DFT results

compound; space group; system; theory; remark; work function [eV]; measured
WCrSi4; C2/m; (100) surface, 11.5 Å film; r2SCAN; doubtful; 4.44; -
TiNiSi2; -; (001)-oriented film, about 10 Å thick (on the ordered crystal's own axes); r2SCAN; -; 3.56; -
Nb3MoCN2; I4mm; (100) surface, 10.9 Å film; PBEsol; -; 3.63; -
CuAl3; C2/m; (010) surface, 5.6 Å film; PBEsol; -; 4.42; -
CoAuInBi; Pmn2_1; (010) surface, 7.1 Å film; PBEsol; -; 4.27; -
Ti2CSi; Pmn2_1; (100) surface, 6.0 Å film; PBEsol; -; 3.71; -
CuBi; P6_3/mmc; (11-20) surface, 8.7 Å film; PBE; -; 4.17; -
trigonal Te; P3_121; (0001) surface, 13.9 Å film; PBE; -; 4.55; Te (P3121): work function 4.73 eV (approximate, photoelectric threshold)
TiNbCu4; Amm2; (110) surface, 5.7 Å film; r2SCAN; -; 3.88; -
PtNiSi2; Pmn21; (100) surface, 5.2 Å film; PBEsol; -; 4.78; -
4H hexagonal Ag; -; (0001) surface, 16.4 Å film; LDA; doubtful; 4.82; Ag (Fm-3m): work function 4.7 eV (mean of literature values)
ordered Hf0.5Ti0.5Si; Pmc2_1; (010) surface, 10.3 Å film; PBE; -; 3.95; -